First-principles data

Q: What does transition-state theory on optB88-vdW//r2SCAN+rVV10 (no better than guessing on published processes) give for the initial uptake of Mo(CO)6 with no inhibitor on wurtzite CoO(0001) with 5.7 bridging OH per nm² (a model of cobalt's native oxide) versus amorphous SiO2 with 4.1 OH per nm² (precursor partial pressure 10 Pa) (remark: r2SCAN+rVV10 missed its lab check on sticking probabilities; first steps on ideal surfaces, not a film's selectivity; one patch of a glass that a learned potential made; the slab has a lower form; this approach missed its lab check on selectivity; this method nearly closes the oxide's gap)?
A: The log₁₀(r(oxidised Co)/r(SiO2)), T = 150 °C is -0.7, the log₁₀(r(oxidised Co)/r(SiO2)), T = 250 °C is -0.7 and the log₁₀(r(oxidised Co)/r(SiO2)), T = 350 °C is -0.7.